Calculated properties

SevenNet-l3i5 (machine-learned potential) predicts that a Sb substitutional on Ti in tetragonal O8 Si1 Ti1 Zr2 (I4̄m2, tetragonal) (substituted fraction x = 1/4) has a substitution energy E_sub of 6.03 eV. In the lab, V (bcc, Im-3m) shows a mean surface energy of 2.5 J/m². MEAM (force field) gives the (311) surface of V (Im-3m) (6.8 Å film) a surface energy γ of 2.70 J m⁻².